First-principles data

MgZn<sub>2</sub>S<sub>2</sub>Se in Imm2, orthorhombic was studied in SOGGA, where its lowest optical phonon at the zone centre (negative if imaginary) equals 65.04 cm⁻¹, its mean electronic relative permittivity equals 5.720 and its long-wavelength refractive index (mean over directions) equals 2.392.
Hf<sub>2</sub>Nb<sub>2</sub>CN<sub>2</sub>(100) in Imm2, orthorhombic (11.0 Å thick layer) was studied in HSE03, where its density of states within about 0.2 eV of the Fermi level equals 0.371 states/eV per atom.
MgScNO in P4/mmm was studied in HSE06, where its bulk modulus equals 190 GPa.
An isolated sheet of Sb<sub>2</sub>CrS<sub>6</sub> in C2/m, monoclinic (1 monolayer) was studied in r2SCAN+rVV10, where its cleavage energy equals 0.29 J/m2.
Within r2SCAN+SOC, the Re<sub>Zr</sub> defect in Zr<sub>3</sub>O in P6<sub>3</sub>22, hexagonal (1 in every 18 substituted) is found to have a density of states within about 0.4 eV of the Fermi level of 0.613 states/eV per atom.
The (11-20) surface of Sr2PdCuAs2 in P-6m2 (6.3 Å film) was studied in r2SCAN+rVV10, where its density of states within about 0.2 eV of the Fermi level equals 0.717 states/eV per atom.
A sheet of MgMoO4 in C2/c (2 layers) was studied in rVV10, where its cleavage energy equals 0.45 J/m2.
The As<sub>Sn</sub> defect in Ti<sub>2</sub>SnN in P6<sub>3</sub>/mmc, hexagonal (1 in every 8 substituted) was studied in r2SCAN+SOC, where its density of states within about 0.4 eV of the Fermi level equals 0.631 states/eV per atom.
A neutral Ga vacancy (site 2 of 4) in Ga4Al4As7Sb in Cm (32-atom cell, from the pure elements) was studied in SCAN+rVV10 (remark: doubtful: it includes the strain energy of another functional's geometry), where its defect formation energy equals 2.84 eV.
The Ca<sub>Np</sub> defect in NpAl<sub>3</sub> in Pm-3m, cubic (1 in every 8 substituted) was studied in HISS (remark: not the ground state), where its density of states within about 0.4 eV of the Fermi level equals 0.491 states/eV per atom, its spin polarisation near the Fermi level equals 25.80 %, its net spin moment of the cell equals 21.93 μB and its largest spin moment on one atom equals 3.031 μB.
Sc3MnCu2Pb3 in Amm2 was studied in vdW-DF (remark: doubtful: it includes the strain energy of another functional's geometry), where its energy of mixing from ScCuPb and ScMnPb in the P-62m structure equals -6.020 meV/atom.
Within MACE-MPA-0 (machine-learned potential), ScHfTaO<sub>6</sub> in P4<sub>2</sub>nm, tetragonal is found to have a volume of 12.4 Å³/atom.